thermal ALD of Ir on Ir(111) from Ir(hfac)(CO)2, then AlH3(N(CH3)3), doses: 10 Pa for 2 s then 100 Pa for 10 s, with 5 s purges, hfac: hexafluoroacetylacetonate
functional: a mean-field microkinetic model on r2SCAN+rVV10//rev-vdW-DF2 (worse than guessing on published processes)
remark: this model missed its lab check; the model has no sink for the precursor's carbon, so any that stays limits growth; no growth of Ir, with solid Al2O3 favoured; that may be false, as this functional puts deposition too far uphill
net growth per cycle (GPC) of Ir at 100 °C: 0.00 atoms/nm²